DFT results

Calculations on the 36 Zn atoms in non-crystalline In–Ga–Zn oxide with [In]:[Ga]:[Zn] = 5:1:6 (pristine, quenched model 5) with DFT-r2SCAN (remark: not checked against measurements; a learned potential made the glass) yield a σ of the initial-state Zn 1s CLS over atoms of 0.32 eV, a minimum initial-state Zn 1s binding energy shift relative to the mean of -0.51 eV and a ΔBE_max(Zn 1s) (initial-state approximation, referenced to the site average) of 0.90 eV.